optB86b-vdW predicts that a 5-layer stack of WS2 in AbA BcB AbA BcB CaC stacking (sites lettered from the bottom, anions in capitals) (remark: not checked against measurements) has a change in average atomic-site electrostatic potential from layer 1 to layer 2 (numbered from the bottom up) of -48.8 mV, a change in average atomic-site electrostatic potential from layer 2 to layer 3 (numbered from the bottom up) of 56.4 mV, a change in average atomic-site electrostatic potential from layer 3 to layer 4 (numbered from the bottom up) of -57.3 mV and a change in average atomic-site electrostatic potential from layer 4 to layer 5 (numbered from the bottom up) of -64.3 mV. rev-vdW-DF2 with spin-orbit coupling gives a 5-layer stack of WSe2 in AbA BcB AbA BcB CaC stacking (site letters run upward through the stack, cations lowercase and anions uppercase) (remark: not checked against measurements) a change in average atomic-site electrostatic potential from layer 1 to layer 2 (numbered from the bottom up) of -40.2 mV, a change in average atomic-site electrostatic potential from layer 2 to layer 3 (numbered from the bottom up) of 49.2 mV, a change in average atomic-site electrostatic potential from layer 3 to layer 4 (numbered from the bottom up) of -51.4 mV and a change in average atomic-site electrostatic potential from layer 4 to layer 5 (numbered from the bottom up) of -61.3 mV. rev-vdW-DF2 predicts that a 4-layer MoS$_2$ van der Waals homostructure in AbA-CaC-AcA-CaC registry (site letters run upward through the stack, cations lowercase and anions uppercase) (remark: not checked against measurements) has a change in average atomic-site electrostatic potential from layer 1 to layer 2 (numbered from the bottom up) of 69.9 mV, a change in average atomic-site electrostatic potential from layer 2 to layer 3 (numbered from the bottom up) of -0.3 mV and a change in average atomic-site electrostatic potential from layer 3 to layer 4 (numbered from the bottom up) of -8.7 mV.